Computed values

At the HSE06 level, SrCr3O(PO4)3 [P21/m] shows a calculated bandgap energy of 2.85 eV.

At the r2SCAN level, NbWCr4 [F-43m] shows an optical reflectivity R at 450 nm of 62 %, an optical reflectivity R at 550 nm of 63 %, an optical reflectivity R at 633 nm of 63 % and an optical reflectivity R at 650 nm of 62 %.

According to r²SCAN+rVV10, BaZnSn2S6 [C2/c] has an average QTAIM charge of Ba of 1.55 e, an average QTAIM charge of Zn of 0.96 e, an average QTAIM charge of Sn of 1.64 e and an average QTAIM charge of S of -0.96 e.

At the r²SCAN + SOC level, CrCo7 [Fm-3m] shows a total spin magnetisation (μ₀M_spin) of 1.15 T.

At the r2SCAN level, LaRh3B [Pm-3m] shows a magnetic moment of 0.11 μB per atom.

At the r²SCAN+rVV10 level, CsK2Ag2Cl7 [I4/mmm] shows an interband imaginary permittivity ε″ at 3 eV of 0.13 and an interband imaginary permittivity ε″ at 5 eV of 0.03.

According to r2SCAN, LiYAsH [P4/nmm] has a V_zz at the As nucleus of 4.17 ×10²¹ V/m², an EFG asymmetry parameter η at the As site of 0.00, a size of the As NMR quadrupolar coupling C_Q of 31.4 MHz, an As NQR frequency ν_NQR (highest line) of 15.7 MHz, a V_zz at the H nucleus of -0.054 ×10²¹ V/m² and an EFG asymmetry parameter η at the H site of 0.00.

At the r2SCAN level, Ba5Pd2Ga [I4/mcm] shows a d ln M/d ln V of 0.44 and a bulk modulus of elasticity of 23.0 GPa.

At the r²SCAN+rVV10 level, Mn3PtS8 [R-3m] shows a first-neighbor distance r(Mn–S) of 2.34 Å and a first-neighbor distance r(Pt–S) of 2.38 Å.

According to r²SCAN+U+rVV10, Tl3Mn2GeCl9 [P-3m1] has an E_f of -1.29 eV/atom.

According to r2SCAN, In4GaSn2 [R-3m] has a DOS(E_F) (with SOC) of 0.46 per eV per atom.

According to r2SCAN, IrGaAl4 [I41/amd] has a ρλ product along the least favorable axis of 15.6 ×10⁻¹⁶ Ω m².

According to r2SCAN, HfMo2Mn9 [Cm] has a plasma frequency of 1.71 eV, a Fermi velocity v_F (rms) of 1.47 ×10⁵ m/s, a ρ_0λ product of 27.2 ×10⁻¹⁶ Ω m², a minimum plasma frequency of 1.32 eV, a largest principal value of ω_p of 2.01 eV and a product of resistivity and electron mean free path along the most favourable axis of 20.5 ×10⁻¹⁶ Ω m².

According to r2SCAN, Ag3Co(CN)6 [P-31m] has an electron band mass of 1.60 m_e.

According to r2SCAN, BaMgIn6 [P4/mmm] has a Ba 5p orbital occupancy per atom of 6.0, an occupied Ba 5p band center relative to the Fermi level of -14.32 eV, an In 5s orbital occupancy per atom of 1.2, an occupied In 5s band center relative to the Fermi level of -5.69 eV, an In 5p orbital occupancy per atom of 2.3 and an occupied In 5p band center relative to the Fermi level of -2.84 eV.

At the r²SCAN+U+rVV10 level, CsPuVI6 [P312] shows a magnetic moment of 0.89 μB per atom.